Computed values

Crystal; Symmetry; Functional; Result
ordered Sr2.5Ca0.5Ag2Li; C2/m, #12; LDA; formation energy -0.18 eV/atom
Sn2TaZrS8; C2/m, #12; r²SCAN+D3(BJ)-ATM+SOC; mean atomic volume 23.2 A^3/atom